Calculated properties

We ran DFT-LDA on polar orthorhombic (Pca21) ZrO2 with Nd on 6.25% of the cation sites and compensating vacancies on 1.56% of the O sites ((001) film at 0% biaxial strain, one quasi-random Zr30Nd2O63 cell, uniform polarization reversal with the polar and spacer layers swapping roles) (remark: not checked against measurements) and found that its switching barrier E<sub>b</sub> is 30.8 meV per formula unit, its energy difference between the reversed and initial states at fixed dopant positions is 23.0 meV per formula unit and its P<sub>s</sub> = ΔP/2 along the c axis is 48.5 μC/cm². When polar orthorhombic ZrO<sub>2</sub> doped with 3.12% Mg (cation-site basis) with both compensating (1.56%) and uncompensated (1.56%) vacancies on the O sites (stress-free, one quasi-random Zr31MgO62 cell, uniform polarization reversal with oxygen crossing the cation planes, through Pbcm) is calculated with HSE06 on r²SCAN+rVV10 geometries (remark: not checked against measurements), the switching barrier E<sub>b</sub> is 154.0 meV per formula unit.